tetragonal NiRh2ScB (space group P4/mmm, #123) by DFT-LDA → density of states within about 0.2 eV of the Fermi energy 0.057 states/eV per atom